{"compound": "HfZrS3Se", "space_group": "Pm", "system": "neutral Se-on-S antisite (site 1 of 3), 24-atom cell", "method": "PBE+D3(BJ)", "calculated largest eigenvalue gap in the neighborhood of the Fermi level [eV]": 0.487, "calculated highest occupied to lowest unoccupied eigenvalue gap [eV]": 0.487}